First-principles data

a-Si-P-Al-O (cation ratio Si:P:Al = 60:30:10) by r²SCAN+rVV10 (remark: a learned potential made the glass; this method failed its lab check; its conductivities tend to be low) => thermal conductivity (Allen-Feldman, 100 K) 0.438 W m-1 K-1, thermal conductivity (Allen-Feldman, 150 K) 0.597 W m-1 K-1, thermal conductivity (Allen-Feldman, 200 K) 0.708 W m-1 K-1, thermal conductivity (Allen-Feldman, 250 K) 0.789 W m-1 K-1, thermal conductivity (Allen-Feldman, 400 K) 0.937 W m-1 K-1, thermal conductivity (Allen-Feldman, 500 K) 0.991 W m-1 K-1
a-Si-La-Zr-O (cation ratio Si:La:Zr = 50:25:25) by r²SCAN+rVV10 (remark: a learned potential made the glass; this method failed its lab check; its conductivities tend to be low) => thermal conductivity (Allen-Feldman, 100 K) 0.363 W m-1 K-1, thermal conductivity (Allen-Feldman, 150 K) 0.491 W m-1 K-1, thermal conductivity (Allen-Feldman, 200 K) 0.581 W m-1 K-1, thermal conductivity (Allen-Feldman, 250 K) 0.646 W m-1 K-1, thermal conductivity (Allen-Feldman, 400 K) 0.757 W m-1 K-1, thermal conductivity (Allen-Feldman, 500 K) 0.796 W m-1 K-1
amorphous Sb16Te69Se15 by r²SCAN+rVV10 (remark: a learned potential made the glass; this method failed its lab check; its conductivities tend to be low) => thermal conductivity (Allen-Feldman, 600 K) 0.150 W m-1 K-1
a-Si0.24C0.76:H (25 at.% H, ρ = 2.700 g/cm³) by r²SCAN+rVV10 (remark: a learned potential made the glass; the glass is under strong stress; this method failed its lab check; its conductivities tend to be low) => thermal conductivity (Allen-Feldman, 100 K) 0.411 W m-1 K-1, thermal conductivity (Allen-Feldman, 150 K) 0.669 W m-1 K-1, thermal conductivity (Allen-Feldman, 200 K) 0.873 W m-1 K-1, thermal conductivity (Allen-Feldman, 250 K) 1.03 W m-1 K-1, thermal conductivity (Allen-Feldman, 400 K) 1.31 W m-1 K-1, thermal conductivity (Allen-Feldman, 500 K) 1.41 W m-1 K-1